Relaxed structures from a DFT study of Si on Se's site in Ge4SeS3 (P-1)

They can include metastable forms and reference structures, such as a clean host or a free molecule. Learned potentials proposed many of the starting structures, and made any amorphous part.

A periodic cell (Ge32S24Se7Si, charge +1, atomic moments summing to 0.6 μB), relaxed in r2SCAN+rVV10:
64
Lattice="2.3529 -11.3034 -0.0003 -11.5463 -0.0593 -0.0006 -3.515 2.8268 -10.6645" pbc="T T T"
Ge -1.088 -7.445 -9.585
Ge -8.001 -1.822 -9.464
Ge -6.864 -7.473 -9.361
Ge -10.232 -4.659 -9.436
Ge -4.528 -4.638 -9.409
Ge -5.675 0.943 -9.429
S -3.418 -7.899 -9.268
S -12.677 -5.097 -9.297
Ge -2.201 -1.791 -9.348
Ge -11.457 1.014 -9.26
S -10.376 -2.244 -9.114
S -8.049 0.596 -9.094
S -6.902 -5.067 -9.037
S -4.58 -2.232 -9.042
S -9.225 -7.901 -8.889
S -13.817 0.551 -8.893
Si -0.597 -7.706 -7.154
S -3.879 -5.133 -7.057
S -9.805 -4.979 -7.02
Ge -1.519 -4.891 -6.967
Se -7.501 -2.185 -6.95
S -10.869 0.552 -6.962
S -5.232 0.607 -7.026
Se -6.17 -7.858 -6.91
Ge -3.622 -7.496 -6.931
Se -1.653 -2.331 -6.885
Ge -7.429 -4.697 -6.671
Ge -10.701 -1.875 -6.716
Ge -5.017 -1.794 -6.678
Ge -8.482 0.917 -6.696
Ge -2.974 1.162 -6.618
Ge -9.784 -7.324 -6.525
Ge -9.921 -9.564 -4.056
Ge -4.202 -9.533 -3.998
Ge -7.705 -6.771 -3.966
Ge -11.084 -3.86 -3.955
Ge -5.295 -3.884 -3.96
Ge -8.838 -1.16 -4
Ge -3.058 -1.109 -4.025
Ge -1.997 -6.673 -3.921
Se -10.992 -6.399 -3.78
Se -5.17 -6.41 -3.757
Se -12.114 -0.777 -3.754
S -7.573 -9.176 -3.654
S -1.829 -9.091 -3.723
S -8.707 -3.549 -3.665
S -2.923 -3.506 -3.676
Se -6.343 -0.748 -3.748
S 1.082 -9.133 -1.705
S -3.488 -0.657 -1.663
S -4.67 -9.195 -1.621
S -8.099 -6.375 -1.592
S -2.318 -6.314 -1.559
S -5.777 -3.547 -1.598
S -0.003 -3.479 -1.568
S -9.247 -0.715 -1.614
Ge -1.284 -9.547 -1.379
Ge -7.04 -9.626 -1.318
Ge -10.483 -6.792 -1.296
Ge -4.717 -6.77 -1.268
Ge -8.177 -3.944 -1.293
Ge -2.405 -3.876 -1.312
Ge -11.604 -1.117 -1.275
Ge -5.845 -1.121 -1.251

A periodic cell (Ge72S54Se17Si, charge +4), relaxed in r2SCAN+rVV10:
144
Lattice="6.8548 8.5378 -10.6638 6.9353 8.5062 10.6651 10.3842 -8.4173 -10.6642" pbc="T T T"
Ge 14.591 1.207 -17.41
Ge 14.256 -0.982 -14.749
Ge 18.9 4.833 -14.706
Ge 13.075 4.737 -14.631
Ge 16.334 2.012 -14.525
S 16.767 -0.447 -14.417
Se 13.222 2.2 -14.422
Se 18.91 2.181 -14.408
S 15.458 5.085 -14.329
S 21.244 5.138 -14.333
S 13.864 -0.62 -12.361
S 10.308 2.195 -12.26
S 12.613 5.03 -12.256
S 18.394 5.01 -12.32
S 11.536 -3.442 -12.239
S 16.044 2.277 -12.186
Ge 11.475 -1.021 -11.981
Ge 10.225 4.625 -11.975
Ge 15.984 4.714 -11.962
Ge 13.669 1.787 -11.926
Ge 12.557 7.447 -11.912
Ge 18.342 7.421 -11.883
Ge 10.28 -7.177 -10.077
Ge 12.853 -4.569 -9.353
Ge 9.306 -1.666 -9.418
Ge 15.098 -1.657 -9.389
Ge 8.083 4.001 -9.448
Ge 13.903 3.999 -9.394
Ge 19.683 3.999 -9.391
Ge 11.639 1.123 -9.335
Ge 17.391 1.167 -9.335
Ge 10.486 6.761 -9.335
Ge 16.243 6.82 -9.319
Ge 22.069 6.81 -9.346
S 10.462 -4.919 -9.1
S 12.742 -2.148 -9.059
S 15.008 0.762 -9.056
S 11.518 3.543 -9.07
S 17.297 3.59 -9.066
S 21.91 9.221 -9.098
S 9.232 0.753 -9.034
S 13.855 6.423 -9.049
S 19.683 6.404 -9.045
S 8.078 6.469 -9.012
S 10.259 9.179 -9.031
S 16.092 9.244 -9.026
S 7.54 -4.945 -7.028
S 6.372 0.676 -6.993
S 12.161 0.688 -6.973
S 11.01 6.335 -6.981
S 16.793 6.39 -6.963
Se 9.804 -2.108 -6.935
Se 14.372 3.616 -6.905
Se 8.567 3.667 -6.916
S 5.32 6.271 -6.944
Se 13.09 9.288 -6.913
Se 19.023 9.28 -6.924
Ge 9.908 -4.642 -6.744
Ge 6.541 -1.736 -6.709
Ge 12.313 -1.707 -6.703
Ge 8.708 1.062 -6.685
Ge 14.529 1.078 -6.689
Ge 5.334 3.821 -6.708
Ge 11.131 3.941 -6.713
Ge 16.895 3.983 -6.703
Ge 7.646 6.343 -6.709
Ge 13.364 6.731 -6.692
Ge 19.157 6.751 -6.687
Ge 10.263 9.617 -6.726
Ge 15.671 9.694 -6.672
Si 8.273 8.506 -5.232
Ge 8.488 -1.045 -3.957
Ge 10.891 1.819 -3.958
Ge 18.819 4.656 -3.95
Ge 15.471 7.506 -3.974
Ge 17.647 10.287 -3.956
Ge 14.258 13.207 -3.953
Ge 14.244 -0.979 -3.946
Ge 5.046 1.827 -3.947
Ge 16.643 1.87 -3.949
Ge 7.234 4.61 -3.906
Ge 13.109 4.59 -3.924
Ge 11.852 10.347 -3.919
Se 5.228 -0.689 -3.729
Se 11.009 -0.702 -3.72
S 18.987 2.241 -3.671
Se 4.03 4.945 -3.74
Se 9.793 4.964 -3.711
Se 15.606 4.983 -3.677
Ge 9.802 7.361 -3.682
S 12.011 7.899 -3.656
S 17.835 7.882 -3.67
Se 14.351 10.67 -3.717
S 16.629 13.533 -3.661
S 7.414 2.234 -3.643
S 13.251 2.195 -3.609
S 2.31 -0.679 -1.589
S 8.08 -0.631 -1.591
S 13.856 -0.638 -1.561
S 4.557 2.165 -1.56
S 10.353 2.159 -1.587
S 6.858 5.037 -1.567
S 12.694 5.014 -1.553
S 14.964 7.856 -1.592
S 11.459 10.725 -1.573
S 13.756 13.527 -1.564
S 16.097 2.239 -1.485
S 9.188 7.823 -1.517
Ge 2.195 1.736 -1.344
Ge 7.96 1.776 -1.287
Ge 6.774 7.436 -1.286
Ge 11.347 13.163 -1.288
Ge 13.732 15.926 -1.291
Ge 13.653 1.762 -1.234
Ge 4.465 4.6 -1.226
Ge 16.096 4.719 -1.175
Ge 12.617 7.421 -1.202
Ge 9.124 10.269 -1.172
Ge 14.885 10.268 -1.229
Ge 10.336 4.546 -1.147
Ge 5.819 1.147 1.211
Ge 11.62 1.136 1.254
Ge 8.215 3.92 1.305
Ge 13.961 3.965 1.279
Ge 10.5 6.756 1.293
Ge 12.809 9.59 1.301
S 11.572 3.549 1.586
S 5.814 3.552 1.584
S 8.115 6.345 1.574
S 13.868 6.39 1.571
S 10.418 9.18 1.578
S 12.664 12.018 1.577
S 3.028 3.382 3.715
S 8.715 3.531 3.68
Se 5.205 6.381 3.744
S 7.544 9.163 3.669
Se 9.763 12.02 3.744
Se 10.97 6.386 3.765
Ge 7.715 6.762 3.944
Ge 5.415 3.873 3.966
Ge 11.104 3.863 3.975
Ge 9.914 9.492 3.955
Ge 9.66 7.402 6.698
Se 6.386 7.782 6.92

A periodic cell (Ge32S24Se7Si, charge +4), relaxed in HSE06:
64
Lattice="2.3529 -11.3034 -0.0003 -11.5463 -0.0593 -0.0006 -3.515 2.8268 -10.6645" pbc="T T T"
Ge -1.379 -7.243 -9.999
Ge -11.663 1.127 -9.944
Ge -2.271 -1.838 -9.452
Ge -6.887 -7.374 -9.414
Ge -4.575 -4.543 -9.392
Ge -8.036 -1.76 -9.393
Ge -5.732 1.086 -9.405
S -13.915 0.508 -9.25
S -3.573 -7.785 -9.159
Ge -10.288 -4.707 -9.246
S -12.702 -5.023 -9.126
S -6.951 -4.957 -9.092
S -4.639 -2.14 -9.101
S -8.112 0.662 -9.079
S -9.397 -7.846 -9.034
S -10.401 -2.267 -9.033
Si -10.072 -8.75 -7.161
S -11.032 0.818 -7.096
S -5.105 0.787 -7.061
Se -6.386 -7.745 -6.953
S -4.064 -4.95 -7.048
Se -1.754 -2.161 -6.929
Se -7.484 -2.075 -6.918
Ge -2.702 0.743 -6.873
Ge -3.878 -7.337 -6.777
Ge -8.601 1.06 -6.755
S -9.65 -4.895 -6.741
Ge -1.703 -4.698 -6.748
Ge -7.219 -4.562 -6.701
Ge -10.85 -1.744 -6.709
Ge -4.999 -1.648 -6.733
Ge -9.479 -6.871 -5.599
Ge -4.098 -9.576 -4.014
Ge -2.084 -6.799 -3.99
Ge -11.051 -3.788 -4.002
Ge -5.312 -3.813 -4.034
Ge -8.743 -1.171 -4.007
Ge -3.074 -1.103 -4.011
Ge -9.866 -9.637 -3.846
Ge -7.567 -6.955 -3.83
Se -5.209 -6.408 -3.822
Se -12.074 -0.797 -3.755
Se -6.263 -0.779 -3.775
S -1.744 -9.145 -3.688
Se -11.053 -6.387 -3.75
S -8.66 -3.561 -3.675
S -2.936 -3.506 -3.722
S -7.496 -9.261 -3.617
S -5.745 -3.56 -1.65
S -0.015 -3.552 -1.653
S -4.568 -9.218 -1.612
S -8.077 -6.335 -1.645
S -2.334 -6.316 -1.642
S -3.446 -0.669 -1.629
S 1.137 -9.141 -1.492
S -9.208 -0.74 -1.543
Ge -8.102 -3.897 -1.375
Ge -2.446 -3.886 -1.359
Ge -6.902 -9.617 -1.255
Ge -1.354 -9.585 -1.307
Ge -11.617 -1.235 -1.263
Ge -5.781 -1.146 -1.289
Ge -4.668 -6.792 -1.227
Ge -10.405 -6.753 -1.139

A periodic cell (Ge32S24Se7Si, charge +3, net moment 1 μB), relaxed in HSE06:
64
Lattice="2.3529 -11.3034 -0.0003 -11.5463 -0.0593 -0.0006 -3.515 2.8268 -10.6645" pbc="T T T"
Ge -1.382 -7.245 -10.011
Ge -11.667 1.101 -9.946
Ge -2.27 -1.862 -9.452
Ge -6.918 -7.381 -9.408
Ge -4.586 -4.558 -9.372
Ge -8.043 -1.741 -9.397
Ge -5.752 1.103 -9.401
Ge -10.33 -4.641 -9.332
S -13.923 0.472 -9.273
S -12.744 -5.016 -9.153
S -9.444 -7.868 -9.087
S -3.576 -7.776 -9.147
S -6.968 -4.967 -9.086
S -4.636 -2.151 -9.095
S -8.133 0.673 -9.072
S -10.417 -2.203 -9.05
Si -10.161 -8.723 -7.205
S -11.081 0.84 -7.107
S -5.112 0.793 -7.073
S -4.07 -4.944 -7.023
Se -6.402 -7.734 -6.939
S -9.744 -4.91 -6.854
Se -1.754 -2.193 -6.93
Se -7.495 -2.076 -6.92
Ge -2.698 0.755 -6.899
Ge -3.892 -7.328 -6.75
Ge -1.686 -4.725 -6.763
Ge -7.32 -4.574 -6.703
Ge -10.858 -1.735 -6.717
Ge -5.004 -1.637 -6.733
Ge -8.65 1.069 -6.743
Ge -9.491 -6.884 -5.669
Ge -4.12 -9.568 -3.982
Ge -5.252 -3.881 -4.018
Ge -11.034 -3.837 -4.003
Ge -8.747 -1.21 -4
Ge -3.068 -1.097 -4.008
Ge -9.821 -9.602 -3.867
Ge -2.067 -6.752 -3.944
Ge -7.505 -6.827 -3.826
Se -5.023 -6.436 -3.765
Se -12.069 -0.778 -3.773
Se -6.269 -0.789 -3.779
S -1.768 -9.125 -3.678
Se -11.018 -6.412 -3.727
S -8.65 -3.604 -3.669
S -2.902 -3.495 -3.692
S -7.472 -9.21 -3.625
S -0.001 -3.538 -1.653
S -4.576 -9.227 -1.585
S -2.263 -6.319 -1.584
S -5.734 -3.577 -1.64
S -9.211 -0.748 -1.562
S -3.449 -0.66 -1.628
S 1.14 -9.155 -1.503
S -8.017 -6.386 -1.518
Ge -6.929 -9.603 -1.293
Ge -1.351 -9.574 -1.315
Ge -8.092 -3.95 -1.349
Ge -2.414 -3.889 -1.328
Ge -11.61 -1.225 -1.293
Ge -5.788 -1.162 -1.303
Ge -4.616 -6.785 -1.208
Ge -10.354 -6.764 -1.108

A periodic cell (Ge32S24Se7Si, charge +2), relaxed in HSE06:
64
Lattice="2.3529 -11.3034 -0.0003 -11.5463 -0.0593 -0.0006 -3.515 2.8268 -10.6645" pbc="T T T"
Ge -12.63 -7.096 -10.153
Ge -10.339 -4.519 -9.462
Ge -6.732 -7.41 -9.416
Ge -8.026 -1.765 -9.4
Ge -11.47 1.079 -9.391
Ge -4.585 -4.61 -9.344
Ge -2.346 -1.593 -9.305
S -9.086 -7.84 -9.208
S -12.752 -4.869 -9.235
S -6.96 -5.017 -9.095
S -10.403 -2.139 -9.094
Ge -5.541 0.853 -9.147
S -4.656 -2.179 -9.041
S -7.985 0.648 -9.024
S -13.886 1 -9.016
S -2.694 -8.039 -8.535
Si -0.662 -8.562 -7.698
S -9.941 -5.073 -7.135
Ge -9.963 -7.459 -7.011
S -4.053 -4.95 -6.989
S -10.931 0.653 -7.044
Se -6.351 -7.806 -6.931
Se -7.579 -2.229 -6.916
Se -1.785 -2.109 -6.881
Ge -1.657 -4.654 -6.825
S -5.287 0.452 -6.776
Ge -7.551 -4.749 -6.736
Ge -10.798 -1.742 -6.731
Ge -8.566 0.957 -6.687
Ge -5.066 -1.939 -6.612
Ge -4.017 -7.224 -6.206
Ge -3.185 1.111 -5.878
Ge -9.856 -9.58 -3.993
Ge -4.219 -9.569 -3.989
Ge -7.731 -6.781 -4.011
Ge -11.055 -3.857 -3.963
Ge -8.815 -1.148 -4.016
Ge -1.924 -6.615 -3.898
Ge -5.259 -3.849 -3.943
Ge -3.052 -1.16 -3.903
S -1.806 -9.097 -3.785
Se -10.945 -6.411 -3.778
Se -12.096 -0.773 -3.771
S -7.513 -9.192 -3.702
Se -5.187 -6.393 -3.749
S -8.685 -3.534 -3.688
Se -6.315 -0.754 -3.693
S -2.871 -3.577 -3.625
S -8.081 -6.336 -1.655
S -4.522 -9.208 -1.625
S 1.111 -9.088 -1.556
S -5.744 -3.538 -1.593
S 0.025 -3.473 -1.579
S -9.223 -0.691 -1.642
S -2.252 -6.349 -1.535
S -3.437 -0.645 -1.534
Ge -6.915 -9.605 -1.397
Ge -1.308 -9.575 -1.362
Ge -10.453 -6.66 -1.291
Ge -8.155 -3.91 -1.335
Ge -2.367 -3.904 -1.279
Ge -11.579 -1.127 -1.3
Ge -4.613 -6.8 -1.209
Ge -5.811 -1.139 -1.201

A periodic cell (Ge32S24Se7Si, charge +1, net moment 1 μB), relaxed in HSE06:
64
Lattice="2.3529 -11.3034 -0.0003 -11.5463 -0.0593 -0.0006 -3.515 2.8268 -10.6645" pbc="T T T"
Ge -1.177 -7.332 -9.532
Ge -2.189 -1.925 -9.392
Ge -7.985 -1.76 -9.419
Ge -11.427 0.91 -9.405
Ge -5.648 1.074 -9.352
Ge -7.064 -7.383 -9.296
Ge -10.257 -4.667 -9.307
Ge -4.584 -4.601 -9.344
S -12.721 -5.041 -9.187
S -10.362 -2.253 -9.087
S -4.586 -2.198 -9.074
S -13.751 0.385 -9.142
S -8.035 0.66 -9.074
S -9.541 -8.048 -8.969
S -3.454 -7.808 -9.021
S -6.993 -4.984 -9.011
Si -11.334 -8.061 -7.586
S -5.004 0.727 -7.053
S -4.031 -4.988 -7.009
S -10.922 0.558 -7.049
Se -6.414 -7.79 -6.892
S -9.764 -4.864 -6.865
Se -1.701 -2.249 -6.913
Se -7.462 -2.076 -6.93
Ge -1.628 -4.761 -6.802
Ge -2.567 0.958 -6.827
Ge -3.912 -7.367 -6.676
Ge -10.736 -1.832 -6.707
Ge -4.937 -1.667 -6.72
Ge -8.565 0.968 -6.728
Ge -7.376 -4.581 -6.632
Ge -9.944 -6.997 -5.869
Ge -9.897 -9.562 -3.997
Ge -4.171 -9.531 -3.975
Ge -7.658 -6.828 -3.958
Ge -11.105 -3.754 -3.967
Ge -5.306 -3.849 -3.967
Ge -8.831 -1.123 -3.991
Ge -3.08 -1.083 -4.017
Ge -2.095 -6.712 -3.924
Se -5.157 -6.399 -3.75
Se -12.106 -0.757 -3.791
Se -6.325 -0.744 -3.767
S -1.816 -9.094 -3.685
Se -11.092 -6.32 -3.719
S -8.722 -3.52 -3.657
S -2.942 -3.49 -3.663
S -7.55 -9.193 -3.65
S 1.116 -9.162 -1.652
S -4.636 -9.193 -1.596
S -8.066 -6.389 -1.613
S -2.346 -6.302 -1.568
S -5.791 -3.533 -1.611
S -0.025 -3.497 -1.615
S -9.24 -0.704 -1.626
S -3.461 -0.642 -1.647
Ge -7.011 -9.621 -1.286
Ge -1.281 -9.55 -1.348
Ge -8.175 -3.943 -1.314
Ge -2.426 -3.86 -1.312
Ge -11.608 -1.129 -1.283
Ge -5.829 -1.106 -1.277
Ge -4.71 -6.777 -1.24
Ge -10.37 -6.865 -1.136

A periodic cell (Ge32S24Se7Si), relaxed in HSE06:
64
Lattice="2.3529 -11.3034 -0.0003 -11.5463 -0.0593 -0.0006 -3.515 2.8268 -10.6645" pbc="T T T"
Ge -1.138 -7.374 -9.564
Ge -10.243 -4.632 -9.423
Ge -4.522 -4.631 -9.395
Ge -8.024 -1.803 -9.447
Ge -5.692 0.958 -9.416
S -3.452 -7.879 -9.257
Ge -6.877 -7.475 -9.338
S -12.689 -5.054 -9.279
Ge -2.201 -1.758 -9.322
Ge -11.482 1.019 -9.275
S -10.39 -2.227 -9.102
S -8.073 0.607 -9.098
S -6.901 -5.06 -9.041
S -4.581 -2.229 -9.044
S -9.247 -7.893 -8.911
S -13.838 0.581 -8.924
Si -0.588 -7.777 -7.21
S -3.87 -5.125 -7.068
S -5.256 0.639 -7.05
S -9.824 -4.956 -7.044
Ge -1.504 -4.887 -6.956
Se -7.519 -2.175 -6.953
S -10.886 0.573 -6.979
Se -6.174 -7.849 -6.898
Ge -3.613 -7.485 -6.944
Se -1.671 -2.305 -6.87
Ge -7.457 -4.688 -6.694
Ge -10.735 -1.842 -6.707
Ge -5.035 -1.738 -6.698
Ge -8.505 0.929 -6.712
Ge -2.931 1.099 -6.585
Ge -9.772 -7.323 -6.549
Ge -9.922 -9.558 -4.049
Ge -4.179 -9.54 -3.998
Ge -7.691 -6.784 -3.964
Ge -11.083 -3.867 -3.953
Ge -5.269 -3.903 -3.953
Ge -8.843 -1.151 -3.981
Ge -3.069 -1.146 -4.004
Ge -1.97 -6.711 -3.916
Se -10.969 -6.412 -3.789
Se -12.115 -0.778 -3.777
Se -6.339 -0.757 -3.754
S -7.573 -9.181 -3.654
S -1.809 -9.125 -3.721
Se -5.15 -6.425 -3.748
S -8.712 -3.541 -3.652
S -2.907 -3.55 -3.635
S 1.1 -9.147 -1.693
S -4.634 -9.205 -1.633
S -8.092 -6.37 -1.593
S -2.288 -6.346 -1.564
S -5.777 -3.558 -1.61
S 0.001 -3.504 -1.588
S -9.254 -0.705 -1.615
S -3.472 -0.682 -1.631
Ge -1.267 -9.571 -1.374
Ge -7.023 -9.612 -1.318
Ge -10.47 -6.805 -1.304
Ge -4.678 -6.792 -1.272
Ge -8.173 -3.95 -1.296
Ge -2.384 -3.915 -1.3
Ge -11.616 -1.128 -1.291
Ge -5.83 -1.136 -1.26

A periodic cell (Ge32S24Se7Si, charge -1, net moment 1 μB), relaxed in HSE06:
64
Lattice="2.3529 -11.3034 -0.0003 -11.5463 -0.0593 -0.0006 -3.515 2.8268 -10.6645" pbc="T T T"
Ge -1.075 -7.403 -9.408
Ge -10.263 -4.611 -9.391
Ge -8.037 -1.778 -9.422
Ge -5.71 0.995 -9.38
Ge -6.875 -7.474 -9.324
Ge -4.482 -4.644 -9.343
Ge -2.21 -1.721 -9.33
Ge -11.529 1.063 -9.304
S -3.447 -7.878 -9.188
S -12.666 -5.032 -9.206
S -10.4 -2.197 -9.085
S -8.103 0.628 -9.084
S -9.247 -7.849 -8.96
S -6.87 -5.045 -9.038
S -4.583 -2.233 -9.043
S -13.885 0.621 -8.962
Si -0.668 -7.707 -7.013
S -3.848 -5.125 -7.028
S -9.793 -4.958 -7.029
S -10.94 0.624 -6.994
S -5.252 0.638 -7.027
Se -6.249 -7.819 -6.891
Ge -1.475 -4.834 -6.856
Se -7.516 -2.164 -6.94
Se -1.71 -2.207 -6.891
Ge -3.606 -7.503 -6.845
Ge -7.436 -4.683 -6.703
Ge -10.79 -1.777 -6.706
Ge -5.025 -1.731 -6.705
Ge -8.566 0.981 -6.708
Ge -9.795 -7.347 -6.586
Ge -2.918 1.149 -6.598
Ge -9.933 -9.532 -4.033
Ge -4.169 -9.521 -3.985
Ge -7.693 -6.77 -3.991
Ge -1.914 -6.747 -3.995
Ge -11.095 -3.859 -3.954
Ge -5.277 -3.882 -3.958
Ge -8.864 -1.119 -3.964
Ge -3.077 -1.112 -4.01
Se -10.947 -6.397 -3.768
S -7.576 -9.161 -3.653
S -1.792 -9.147 -3.692
Se -5.156 -6.403 -3.747
Se -12.126 -0.751 -3.747
Se -6.357 -0.741 -3.731
S -8.725 -3.51 -3.647
S -2.917 -3.52 -3.643
S 1.117 -9.132 -1.665
S -4.628 -9.182 -1.624
S -8.091 -6.341 -1.601
S -2.28 -6.333 -1.618
S -5.783 -3.538 -1.608
S -0.01 -3.488 -1.592
S -9.274 -0.67 -1.594
S -3.479 -0.665 -1.621
Ge -7.03 -9.57 -1.297
Ge -1.251 -9.552 -1.337
Ge -10.46 -6.788 -1.27
Ge -4.656 -6.77 -1.276
Ge -8.178 -3.932 -1.293
Ge -2.388 -3.917 -1.308
Ge -11.634 -1.104 -1.24
Ge -5.833 -1.117 -1.239

A periodic cell (Ge32S24Se7Si, charge -2), relaxed in HSE06:
64
Lattice="2.3529 -11.3034 -0.0003 -11.5463 -0.0593 -0.0006 -3.515 2.8268 -10.6645" pbc="T T T"
Ge -4.578 -4.563 -9.451
Ge -6.847 -7.453 -9.37
Ge -10.29 -4.632 -9.368
Ge -8.06 -1.765 -9.432
Ge -2.241 -1.762 -9.372
Ge -5.716 1.04 -9.365
Ge -1.041 -7.442 -9.274
Ge -11.491 1.022 -9.328
S -3.44 -7.842 -9.131
S -12.676 -5.067 -9.135
S -10.419 -2.206 -9.065
S -8.117 0.648 -9.068
S -9.202 -7.876 -9.022
S -6.938 -5.028 -9.045
S -4.618 -2.168 -9.032
S -13.859 0.574 -9.013
S -3.95 -5.058 -7.084
S -9.8 -4.996 -7.017
S -10.947 0.611 -6.991
S -5.229 0.657 -7.011
Se -6.305 -7.804 -6.892
Si -0.535 -7.813 -6.894
Se -7.535 -2.151 -6.941
Se -1.734 -2.193 -6.893
Ge -3.778 -7.436 -6.817
Ge -1.593 -4.734 -6.818
Ge -7.456 -4.673 -6.693
Ge -10.792 -1.796 -6.691
Ge -5.042 -1.704 -6.68
Ge -8.567 0.977 -6.697
Ge -9.677 -7.416 -6.649
Ge -2.846 1.05 -6.644
Ge -1.63 -6.957 -4.819
Ge -9.928 -9.53 -3.998
Ge -4.105 -9.501 -3.968
Ge -7.665 -6.736 -3.975
Ge -11.112 -3.89 -3.921
Ge -5.266 -3.89 -3.921
Ge -8.892 -1.096 -3.916
Ge -3.114 -1.115 -3.941
S -1.738 -9.281 -3.776
Se -10.85 -6.39 -3.812
Se -5.146 -6.387 -3.675
Se -12.147 -0.751 -3.706
Se -6.388 -0.737 -3.717
S -7.563 -9.144 -3.647
S -8.739 -3.479 -3.629
S -2.932 -3.509 -3.582
S 1.114 -9.113 -1.661
S -4.581 -9.173 -1.604
S -8.114 -6.316 -1.588
S -5.808 -3.512 -1.569
S -0.001 -3.519 -1.562
S -9.279 -0.656 -1.559
S -3.507 -0.637 -1.569
S -2.286 -6.318 -1.51
Ge -1.281 -9.484 -1.423
Ge -6.99 -9.536 -1.295
Ge 1.032 -6.7 -1.322
Ge -8.198 -3.921 -1.288
Ge -4.578 -6.741 -1.196
Ge -2.396 -3.99 -1.23
Ge -11.641 -1.132 -1.198
Ge -5.854 -1.092 -1.232

A periodic cell (Ge32S24Se7Si, charge -1, net moment 1 μB), relaxed in HSE06:
64
Lattice="2.3529 -11.3034 -0.0003 -11.5463 -0.0593 -0.0006 -3.515 2.8268 -10.6645" pbc="T T T"
Ge -4.596 -4.573 -9.476
Ge -6.849 -7.44 -9.385
Ge -10.289 -4.65 -9.361
Ge -8.057 -1.772 -9.423
Ge -2.268 -1.784 -9.399
Ge -5.722 1.026 -9.392
Ge -1.03 -7.478 -9.282
Ge -11.468 1.026 -9.33
S -3.421 -7.866 -9.101
S -12.671 -5.097 -9.095
S -6.945 -5.022 -9.05
S -10.416 -2.226 -9.052
S -8.107 0.649 -9.053
S -9.204 -7.876 -9.012
S -4.634 -2.179 -9.045
S -13.865 0.574 -9.032
S -3.97 -5.048 -7.081
S -9.772 -5.019 -6.999
S -10.946 0.608 -6.994
S -5.196 0.603 -7.004
Se -6.31 -7.808 -6.905
Se -7.53 -2.165 -6.933
Se -1.756 -2.162 -6.909
Si -0.515 -7.748 -6.825
Ge -3.807 -7.423 -6.771
Ge -1.632 -4.697 -6.775
Ge -2.923 1.118 -6.773
Ge -7.419 -4.686 -6.682
Ge -10.794 -1.796 -6.688
Ge -5.03 -1.786 -6.68
Ge -8.573 0.973 -6.678
Ge -9.643 -7.398 -6.646
Ge -1.638 -6.963 -4.724
Ge -9.912 -9.517 -3.991
Ge -4.119 -9.496 -3.958
Ge -7.641 -6.745 -3.965
Ge -11.109 -3.881 -3.917
Ge -5.276 -3.883 -3.927
Ge -8.884 -1.111 -3.916
Ge -3.097 -1.114 -3.949
S -1.743 -9.267 -3.772
Se -10.856 -6.382 -3.786
Se -5.133 -6.379 -3.664
Se -12.134 -0.746 -3.713
Se -6.381 -0.729 -3.713
S -7.544 -9.157 -3.643
S -8.734 -3.496 -3.627
S -2.934 -3.498 -3.601
S -4.581 -9.185 -1.592
S 1.134 -9.124 -1.648
S -8.094 -6.321 -1.588
S -5.797 -3.52 -1.568
S -0.004 -3.512 -1.553
S -9.271 -0.662 -1.561
S -3.503 -0.627 -1.594
S -2.285 -6.313 -1.504
Ge -1.263 -9.478 -1.417
Ge -6.983 -9.539 -1.298
Ge -10.486 -6.774 -1.309
Ge -8.186 -3.92 -1.291
Ge -4.577 -6.747 -1.184
Ge -2.402 -3.98 -1.24
Ge -11.637 -1.135 -1.227
Ge -5.85 -1.101 -1.242

A periodic cell (Ge32S24Se7Si, net moment 2 μB), relaxed in HSE06:
64
Lattice="2.3529 -11.3034 -0.0003 -11.5463 -0.0593 -0.0006 -3.515 2.8268 -10.6645" pbc="T T T"
Ge -6.867 -7.482 -9.363
Ge -1.053 -7.481 -9.419
Ge -10.253 -4.663 -9.402
Ge -4.497 -4.667 -9.38
Ge -8.028 -1.807 -9.442
Ge -2.235 -1.778 -9.381
Ge -5.708 0.967 -9.413
Ge -11.496 1.038 -9.316
S -3.414 -7.915 -9.18
S -12.654 -5.104 -9.196
S -6.878 -5.061 -9.058
S -4.598 -2.254 -9.06
S -10.39 -2.244 -9.095
S -8.088 0.606 -9.088
S -9.234 -7.877 -8.964
S -13.876 0.583 -8.985
Si -0.621 -7.656 -6.955
S -3.878 -5.13 -7.046
S -9.77 -5.009 -7.025
Se -7.508 -2.189 -6.952
S -10.927 0.584 -7.011
S -5.222 0.589 -7.029
Se -6.25 -7.841 -6.919
Se -1.713 -2.224 -6.927
Ge -3.675 -7.513 -6.821
Ge -1.521 -4.802 -6.848
Ge -7.406 -4.711 -6.71
Ge -10.769 -1.819 -6.727
Ge -5.013 -1.805 -6.711
Ge -8.556 0.951 -6.712
Ge -2.973 1.182 -6.733
Ge -9.735 -7.369 -6.593
Ge -9.911 -9.559 -4.041
Ge -4.168 -9.531 -3.992
Ge -7.686 -6.787 -3.986
Ge -1.924 -6.741 -3.986
Ge -11.081 -3.885 -3.965
Ge -5.299 -3.885 -3.973
Ge -8.849 -1.154 -3.987
Ge -3.061 -1.106 -4.019
Se -10.953 -6.418 -3.767
Se -5.156 -6.41 -3.764
Se -12.107 -0.781 -3.761
Se -6.345 -0.754 -3.753
S -7.557 -9.186 -3.665
S -1.796 -9.138 -3.699
S -8.712 -3.544 -3.665
S -2.933 -3.503 -3.683
S 1.133 -9.155 -1.682
S -3.478 -0.667 -1.656
S -4.638 -9.196 -1.633
S -8.076 -6.369 -1.606
S -2.297 -6.322 -1.619
S -5.779 -3.549 -1.618
S -0.011 -3.499 -1.598
S -9.255 -0.706 -1.616
Ge -1.237 -9.558 -1.357
Ge -7.023 -9.604 -1.322
Ge -10.443 -6.814 -1.283
Ge -4.672 -6.774 -1.29
Ge -8.173 -3.952 -1.313
Ge -2.403 -3.905 -1.339
Ge -11.618 -1.131 -1.276
Ge -5.836 -1.128 -1.269
